Simulation summary

α-cristobalite SiO2(101) with 4.9 single silanols per nm², band of the Si-O stretch of OH bonded to Si (mixed with the bend of OH bonded to Si; motion of the slab's own bonds; 5 modes per cell) at the reacting site before the step O-SiMe3* + ZrCl4 → O-ZrCl3* + SiMe3Cl (earlier: SiMe3(NMe2) binds at O-H and loses NMe2 as HNMe2), 1.6 nm² cell by r2SCAN+rVV10 (remark: such values missed their lab check in r2SCAN+rVV10) -> harmonic wavenumber of the lowest mode in the band 894 cm⁻¹, max. harmonic freq. in the band 976 cm⁻¹